DFT results

Formula; Case; Theory; Remark; Activation barrier from the adsorbed reactant [eV]
dissociation of adsorbed MoHI₃ into adsorbed MoI₃ and H on Mo(110); -; r2SCAN+rVV10//rev-vdW-DF2; the same calculation in rev-vdW-DF2 missed its lab check; 0.30
reaction Ru(acac)(CO)2* → Ru(acac)(CO)* + CO* on Ru(0001); acac: acetylacetonate; optB88-vdW//rev-vdW-DF2; the same calculation in rev-vdW-DF2 missed its lab check; 0.27